1. Sc-La-Cu compound Sc₂LaCu in #99: HSE06 hybrid DFT (remark: without LO-TO splitting) ω_max(Γ) 212 cm⁻¹
2. In₂Ga₂TeS₃Se₂ in #1: DFT (PBEsol) conduction-band effective mass 0.14 m₀